Computed values

| Crystal | Space group | Case | Method | Remark | Result |
|---|---|---|---|---|---|
| SnNi2Mg | Fm-3m, #225 | - | r2SCAN | not checked against measurements | ballistic conductance per area (across the (001) plane) 0.902 ×10¹⁵ S/m²; ballistic conductance per area (across the (110) plane) 0.912 ×10¹⁵ S/m²; ballistic conductance per area (across the (111) plane) 0.933 ×10¹⁵ S/m²; ballistic conductance per area (mean over all planes) 0.913 ×10¹⁵ S/m² |
| NH adsorbed on a free monolayer of MoS2 | - | coverage 0.72 per nm², intact | RPBE-D3//r2SCAN+rVV10 | not checked against measurements | adsorption energy (negative if bound) -1.83 eV |
| thermal ALD of Ru on Ru(10-15) from RuCp2, then O2 | - | doses: 10 Pa for 2 s then 100 Pa for 10 s, with 5 s purges | a mean-field microkinetic model on RPBE//rev-vdW-DF2 (worse than guessing on published processes) | this model missed its lab check; every site acts as a step edge in the model; the precursor already loosens a ligand as it lands; the model has no sink for the precursor's carbon, so any that stays limits growth; saturation is unsure, as dense layers rebuild the surface | lowest temperature of the ALD window (scanned from 50 to 400 °C) 200 °C |
| amorphous Si3N4 film surface with NH2 and NH site densities of 4.3 and 4.3 nm⁻², respectively | - | (diisopropylamino)silane adsorbed, simulation cell cross-section 1.16 nm² | r2SCAN+rVV10 | one patch of a glass that a learned potential made; the slab has a lower form | shortest distance from the molecule's Si to the surface's H 2.71 Å; net Bader charge of the adsorbed molecule -0.01 e |